1. RbGaTe₂ (space group Ama2): HSEsol calculated smallest direct gap 2.077 eV, directionally averaged hole effective mass (harmonic mean) 0.759 mₑ